First-principles data

TaGe (Cmcm)
functional: DFT (PBEsol)
E_f: -0.1 eV atom⁻¹

Bi4Te4SeS (P2/m)
functional: SCAN+rVV10
E_f: -0.2 eV atom⁻¹

AgInS2 (P-4m2)
functional: DFT-LDA
E_f: -0.5 eV atom⁻¹

Ba4N2HBr (R-3m)
functional: vdW-DF3-opt2
E_f: -1.1 eV atom⁻¹

SnGa5 (Cmmm)
functional: DFT-LDA
remark: doubtful: it includes the strain energy of another functional's geometry
E_f: 0.0 eV atom⁻¹

Ta2NaKO6 (Fm-3m)
functional: MACE-MPA-0 (machine-learned potential)
E_f: -2.8 eV atom⁻¹

HgLiCsSe2 (I-4m2)
functional: DFT (PBEsol)
E_f: -0.9 eV atom⁻¹

AlGaO3 (R32)
functional: r2SCAN meta-GGA
E_f: -2.7 eV atom⁻¹

Cu2CdVS2Se2 (Fmm2)
functional: DFT-LDA
remark: doubtful: it includes the strain energy of another functional's geometry
E_f: -0.5 eV atom⁻¹

Sn2KCsO3 (C2)
functional: DFT (PBEsol)
E_f: -1.5 eV atom⁻¹

NbRbSe3 (Cmc2_1)
functional: r2SCAN meta-GGA
E_f: -1.1 eV atom⁻¹

AlNbO4 (I-4m2), started as I-4m2
functional: DFT (PBEsol)
E_f: -2.8 eV atom⁻¹